At the rev-vdW-DF2 level, tetragonal OsTl4O5 [I4, #79] shows a net moment of 0.00 μB/atom.